Simulation summary

- V7Pd (I4/mmm): r2SCAN 300 K resistivity of 8-nm-wide square nanowires from r2SCAN, corrected for spin-orbit interaction where applicable 33.3 micro-ohm cm, Drude momentum relaxation time of electrons at room temperature in r2SCAN, with any spin-orbit coupling correction included 10.0 fs, phonon contribution to the resistivity at 77 K from Ziman's formula with the r2SCAN functional and any spin-orbit coupling (SOC) correction 2.67 micro-ohm cm, Drude plasma frequency from r2SCAN, SOC-corrected where applicable 4.37 eV, (1/ρ)(dρ/dT) of the phonon-limited resistivity at room temperature in r2SCAN with any SOC correction 0.388 % per K, resistivity along the most resistive direction divided by that along the least resistive (r²SCAN, any spin-orbit correction included) 1.48
- Li6ZnGe2 (C2/m): r2SCAN magnetization M 0.00 μB/atom
- ordered Ga0.5Al1.5O3 (P-1): HSE06 lattice thermal conductivity along the most conductive direction at room temperature from the Boltzmann transport equation with HSE06 24.16 W/(m·K)
- Sc5Zr5Ga6 (Amm2): r2SCAN atomic volume 20.4 A^3/atom
- LaIn5 (Immm): r2SCAN shear modulus G 23 GPa, Young's modulus of elasticity 59 GPa
- (11-1) Ag2Ga2TeS3 surface (C2): r²SCAN+rVV10 surface energy γ 0.51 J/m^2
- calcium ferrite (CaFe2O4): hybrid HSE06, at 300 K with vibrations HSE06 equilibrium volume at room temperature with phonon contributions 10.75 A^3/atom
- Sc2(TeO3)3 (P2_1/c), gap: HSE06, wavelength: 365, pitch: 164, height: 229: r²SCAN with the gap of HSE06, with independent particles real part of the film's complex refractive index at 365 nm 2.15, film k at 365 nm 0.00
- SrBi3 (Pm-3m): r2SCAN shear modulus G 13 GPa, Young's modulus of elasticity 36 GPa
- La3Al2 (Imm2): r2SCAN magnetization M 0.00 μB/atom
- Sc5SbSe4 (Immm): PBEsol K_0 86 GPa
- Sr3V5O12 (Ia-3d), gap: own, wavelength: 700, thickness: 500: r²SCAN+U with independent particles and r²SCAN+U's gap, where absorption reaches 1 per μm photon energy at which the absorption coefficient reaches 1 μm⁻¹ 0.45 eV
- (211) CuAgZn2 surface (Fm-3m): r2SCAN E_vac − E_F 4.45 eV
- CuIrO4 (Cmmm), double counting: fixed, bands: r2scan, kelvin: 600: r²SCAN+DMFT at 600 K with a fixed double counting (remark: with mostly assumed scattering) κ_e(600 K) from paramagnetic DMFT 15.3 W/(m·K)
- (0001) TeSe2 surface (P-3m1): r²SCAN+rVV10 surface energy γ 0.18 J/m^2
- Dy3GaO6 (Cmc2_1): r2SCAN κ_L along the highest-κ direction at room temperature (r2SCAN, BTE) 7.28 W/(m·K)
- Sr2Au3As (Imm2): r2SCAN crystal density 9.28 g/cm^3, formation energy ΔE_cp relative to the most competing phases 32 meV atom⁻¹, cohesive energy per atom 3.67 eV atom⁻¹, N(E_F) 0.20 per eV per atom
- SrAl4O7 (C2/c): r2SCAN κ_L along the highest-κ direction at room temperature (r2SCAN, BTE) 10.96 W/(m·K)
- MnFeSi2 (P21), (100) surface: r2SCAN surface energy γ 1.94 J/m^2
- MgSnP2 (I-42d), temperature: 900, bands: hse06, doping: 20: r²SCAN's bands fitted to HSE06's (with spin-orbit coupling) E_g used (HSE06+SOC, < 0 for band overlap) 2.09 eV
- Ag2GeS3 (Cmc2_1): Boltzmann equation in r²SCAN+rVV10 average frequency-normalised phonon linewidth at room temperature (Boltzmann transport, r2SCAN) 19.30 %
- Ti5VFe4 (P4/mmm): r²SCAN+DMFT at 600 K with a fixed double counting (remark: with mostly assumed scattering) electronic thermal conductivity at 600 K from DMFT 25.6 W/(m·K)
- La4Ti2SnO12 (R-3): r2SCAN static ε_r 39.4
- ordered Cd0.25Zn0.75S (P-43m): HSE06 HSE06 lattice thermal conductivity in the a direction at room temperature from the phonon BTE 16.43 W/(m·K), HSE06 phonon thermal conductivity in the b direction at room temperature from Boltzmann transport theory 16.43 W/(m·K), lattice thermal conductivity along the c axis at room temperature (BTE, HSE06) 16.43 W/(m·K), cutoff MFP giving half of the total lattice thermal conductivity at room temperature by the BTE with the HSE06 hybrid functional 256.6 nm, direction-averaged LTC in the isotopically pure limit at room temperature (phonon BTE at the HSE06 level) 17.28 W/(m·K), fractional four-phonon scattering rate Γ_4/Γ_tot of heat-carrying phonons at room temperature from the HSE06 Boltzmann transport equation (BTE) 17.6 %